C5H5NO3S (P21/c) by r2SCAN+rVV10 -> field gradient Vzz (N) 1.90 ×10²¹ V/m², field gradient's asymmetry (N) 0.46, quadrupole coupling size (N) 0.941 MHz, highest NQR line (N) 0.813 MHz, field gradient Vzz (S) 1.14 ×10²¹ V/m², field gradient's asymmetry (S) 0.96
BaGaAsF (P4/nmm) by r²SCAN -> field gradient Vzz (F) -0.74 ×10²¹ V/m², field gradient's asymmetry (F) 0.00
cubic Ba4CrNb3O12 (Im-3m) by r2SCAN+U -> field gradient Vzz (Ba) -2.95 ×10²¹ V/m², field gradient's asymmetry (Ba) 0.00, quadrupole coupling size (Ba) 16.8 MHz, highest NQR line (Ba) 8.42 MHz, field gradient Vzz (Cr) 0.00 ×10²¹ V/m², field gradient Vzz (Nb) -0.14 ×10²¹ V/m²
FrP15 (P-1) by r2SCAN+rVV10 -> field gradient Vzz (Fr) -17.6 ×10²¹ V/m², field gradient's asymmetry (Fr) 0.91
Tl3InCr2Se6 (C2/m) by r2SCAN+rVV10 -> field gradient Vzz (In) -2.70 ×10²¹ V/m², field gradient's asymmetry (In) 0.95, quadrupole coupling size (In) 50.4 MHz, highest NQR line (In) 7.75 MHz, field gradient Vzz (Cr) 0.66 ×10²¹ V/m², field gradient's asymmetry (Cr) 0.45
tetragonal Sc5Zn2Sb (I4/mcm) by r²SCAN -> field gradient Vzz (Zn) -4.36 ×10²¹ V/m², field gradient's asymmetry (Zn) 0.59, quadrupole coupling size (Zn) 12.9 MHz, highest NQR line (Zn) 3.64 MHz, field gradient Vzz (Sb) -4.97 ×10²¹ V/m², field gradient's asymmetry (Sb) 0.00
RbCuZrS3 (Cmcm) by r²SCAN -> field gradient Vzz (Rb) 3.94 ×10²¹ V/m², field gradient's asymmetry (Rb) 0.71, quadrupole coupling size (Rb) 12.7 MHz, highest NQR line (Rb) 6.87 MHz, field gradient Vzz (Cu) 0.78 ×10²¹ V/m², field gradient's asymmetry (Cu) 0.43
monoclinic Ag2ScTe3 (P21/m) by r2SCAN+rVV10 -> field gradient Vzz (Sc) 1.71 ×10²¹ V/m², field gradient's asymmetry (Sc) 0.70, quadrupole coupling size (Sc) 9.12 MHz, highest NQR line (Sc) 1.85 MHz
triclinic SbClF8 (P-1) by r2SCAN+rVV10 -> field gradient Vzz (Cl) -77.5 ×10²¹ V/m², field gradient's asymmetry (Cl) 0.24, quadrupole coupling size (Cl) 153 MHz, highest NQR line (Cl) 77.3 MHz
monoclinic ZnAtO3(OH) (Cc) by r²SCAN -> field gradient Vzz (Zn) -5.47 ×10²¹ V/m², field gradient's asymmetry (Zn) 0.85, quadrupole coupling size (Zn) 16.1 MHz, highest NQR line (Zn) 4.37 MHz, field gradient Vzz (At) -69.6 ×10²¹ V/m², field gradient's asymmetry (At) 0.65
triclinic C10H11CdNO8 (P-1) by r2SCAN+rVV10 -> field gradient Vzz (N) -8.25 ×10²¹ V/m², field gradient's asymmetry (N) 0.35, quadrupole coupling size (N) 4.08 MHz, highest NQR line (N) 3.42 MHz, field gradient Vzz (Cd) 5.30 ×10²¹ V/m², field gradient's asymmetry (Cd) 0.99
Ba2ScO3Cl (P4/nmm) by r²SCAN -> field gradient Vzz (Sc) 4.40 ×10²¹ V/m², field gradient's asymmetry (Sc) 0.00, quadrupole coupling size (Sc) 23.4 MHz, highest NQR line (Sc) 5.01 MHz, field gradient Vzz (Cl) 1.44 ×10²¹ V/m², field gradient's asymmetry (Cl) 0.00
trigonal BaCaMg2Ge2 (P-3m1) by r²SCAN -> field gradient Vzz (Ge) 1.07 ×10²¹ V/m², field gradient's asymmetry (Ge) 0.00, quadrupole coupling size (Ge) 5.08 MHz, highest NQR line (Ge) 0.846 MHz
LaYPd4Ga2 (P-6m2) by r²SCAN -> field gradient Vzz (Ga) 10.1 ×10²¹ V/m², field gradient's asymmetry (Ga) 0.00, quadrupole coupling size (Ga) 41.8 MHz, highest NQR line (Ga) 20.9 MHz
monoclinic Tl4SeIF (P21/m) by r2SCAN+rVV10 -> field gradient Vzz (Se) 2.55 ×10²¹ V/m², field gradient's asymmetry (Se) 0.68, field gradient Vzz (I) 4.53 ×10²¹ V/m², field gradient's asymmetry (I) 0.29, quadrupole coupling size (I) 75.4 MHz, highest NQR line (I) 22.2 MHz
tetragonal BaEuCu2Te2F2 (P4mm) by r²SCAN -> field gradient Vzz (Ba) 0.40 ×10²¹ V/m², field gradient's asymmetry (Ba) 0.00, quadrupole coupling size (Ba) 2.27 MHz, highest NQR line (Ba) 1.14 MHz, field gradient Vzz (Eu) 7.46 ×10²¹ V/m², field gradient's asymmetry (Eu) 0.00
Pd7CuAs2 (I4/mmm) by r²SCAN -> field gradient Vzz (Cu) 0.59 ×10²¹ V/m², field gradient's asymmetry (Cu) 0.00, quadrupole coupling size (Cu) 3.15 MHz, highest NQR line (Cu) 1.57 MHz, field gradient Vzz (As) -1.52 ×10²¹ V/m², field gradient's asymmetry (As) 0.00
K4La3NpTe8 (R-3m) by r2SCAN+rVV10 -> field gradient Vzz (La) 1.84 ×10²¹ V/m², field gradient's asymmetry (La) 0.23, quadrupole coupling size (La) 9.18 MHz, highest NQR line (La) 1.96 MHz
cubic Ba2InTiO6 (Fm-3m) by r²SCAN -> field gradient Vzz (Ba) 0.00 ×10²¹ V/m², field gradient Vzz (In) 0.00 ×10²¹ V/m², field gradient Vzz (Ti) 0.00 ×10²¹ V/m², field gradient Vzz (O) 3.29 ×10²¹ V/m², field gradient's asymmetry (O) 0.00, quadrupole coupling size (O) 2.04 MHz
orthorhombic LaSnBi (Cmcm) by r2SCAN+rVV10 -> field gradient Vzz (La) -3.13 ×10²¹ V/m², field gradient's asymmetry (La) 0.54, quadrupole coupling size (La) 15.6 MHz, highest NQR line (La) 3.24 MHz, field gradient Vzz (Sn) -17.4 ×10²¹ V/m², field gradient's asymmetry (Sn) 0.42
cubic NaBi2Sb3O11 (Pn-3) by r²SCAN -> field gradient Vzz (Na) -0.70 ×10²¹ V/m², field gradient's asymmetry (Na) 0.00, quadrupole coupling size (Na) 1.75 MHz, highest NQR line (Na) 0.875 MHz, field gradient Vzz (Bi) -72.2 ×10²¹ V/m², field gradient's asymmetry (Bi) 0.00
orthorhombic YCoAl4 (Cmcm) by r²SCAN -> field gradient Vzz (Y) 5.46 ×10²¹ V/m², field gradient's asymmetry (Y) 0.19, field gradient Vzz (Co) 2.44 ×10²¹ V/m², field gradient's asymmetry (Co) 0.04, quadrupole coupling size (Co) 24.8 MHz, highest NQR line (Co) 5.30 MHz
orthorhombic LiAuThTe3 (Cmcm) by r2SCAN+rVV10 -> field gradient Vzz (Li) 0.095 ×10²¹ V/m², field gradient's asymmetry (Li) 0.23, quadrupole coupling size (Li) 0.092 MHz, highest NQR line (Li) 0.046 MHz, field gradient Vzz (Th) 6.83 ×10²¹ V/m², field gradient's asymmetry (Th) 0.74
orthorhombic Na4Ba2SrAs4 (Immm) by r2SCAN+rVV10 -> field gradient Vzz (Na) 0.46 ×10²¹ V/m², field gradient's asymmetry (Na) 0.88, quadrupole coupling size (Na) 1.16 MHz, highest NQR line (Na) 0.650 MHz, field gradient Vzz (Ba) -3.30 ×10²¹ V/m², field gradient's asymmetry (Ba) 0.94